Within HSE, ordered Sn₀.₂₅Si₀.₃₇₅Ge₀.₃₇₅ in Pm ([001] axis strained uniaxially by +2%) is found to have a calculated smallest direct gap of 0.394 eV.

In experiments on unstrained BeO (P63mc), the band gap is 10.6 eV. β-BeO (+4.5% axial strain along [100] at fixed cross-section) was studied in HSE, where its calculated band gap equals 8.75 eV.

Within GGA-PBEsol, Al3PSb2 in Imm2 (+4.5% biaxial strain in the (001) plane) is found to have an energy relative to the unstrained cell of 26.89 meV/atom and a mean in-plane stress, positive in tension of 3.528 GPa.

Within HSE, Ga3AlN2P2 in P3m1 is found to have a density of states within about 0.2 eV of the Fermi level of 0.042 states/eV per atom.

Pd₅Mg in P6̄2m was studied in HSE, where its calculated band gap equals 0.00 eV.

Li₂PtO₃ in C2/m ([100] axis strained uniaxially by +0.75%) was studied in r²SCAN, where its longest distance from Pt to its first shell of neighbours equals 2.035 Å and its mean transverse strain equals -0.222 %.

Within GGA-PBEsol, CsKS in P4/nmm is found to have an elastic Debye temperature of 157.8 K.

AgLaTe₂ in R3̄m was studied in optB88-vdW, where its formation energy equals -0.94 eV per atom.